{"compound": "TiIr2Co3Al2", "space_group": "P-4m2", "system": "point defect Va_Co (q = 0) (8-fold site), 32-atom cell, chemical potentials of the pure elements", "method": "r²SCAN+rVV10", "remark": "doubtful: it includes the strain energy of another functional's geometry", "defect formation energy [eV]": 1.80}